Ge/Ce co-substituted Pca2₁ Hf0.5Zr0.5O2 (Ge on 3.12% of cation sites, Ce on 3.12% of cation sites), stress-free, one quasi-random Hf15Zr15GeCeO64 cell, single domain, axis 1 the long one and 3 along the polarization as counted from fluorite / HSE (remark: not checked against measurements) / e33: -1.46 C/m2 / e31: -2.14 C/m2 / e32: -1.61 C/m2 / e15: -0.37 C/m2 / e24: 0.67 C/m2